Computed values

trigonal VSnSe4 (space group P-3m1) by r²SCAN+rVV10 -> cell volume per atom 23.4 Å3/atom